Calculated properties

At the DFT-r2SCAN level, Ca3Sb in Cmcm shows a magnetization M of 0.00 μ_B/atom.
At the DFT-PBEsol level, zinc orthosilicate phase III shows a magnetization M of 0.00 μ_B/atom.
At the DFT-r2SCAN level, RuIrO3 in P2/m shows a magnetization M of 0.01 μ_B/atom.
At the DFT-r2SCAN level, PrZn3WN5 in P2_1 (remark: 4f moments left out) shows a magnetization M of 0.00 μ_B/atom.
According to DFT-r2SCAN, Sr4S3 in I-43d has a magnetization M of 0.29 μ_B/atom.
At the DFT-r2SCAN level, YCu3O6 in P-1 shows a magnetization M of 0.00 μ_B/atom.
According to DFT-r2SCAN, ScZn2Ga in P3 has a magnetization M of 0.00 μ_B/atom.
At the DFT-r2SCAN level, ErVGe in P4/nmm (remark: 4f moments left out) shows a magnetization M of 0.21 μ_B/atom.
According to DFT-r2SCAN, orthorhombic CaGe2O5 has a magnetization M of 0.00 μ_B/atom.
According to DFT-r2SCAN, Co4ZnGa3 in Im-3m has a magnetization M of 0.00 μ_B/atom.
According to r²SCAN+rVV10, TaFeAs2 in Pnma has a magnetization M of 0.68 μ_B/atom.
At the DFT-r2SCAN level, Ga3C in P-3m1 shows a magnetization M of 0.00 μ_B/atom.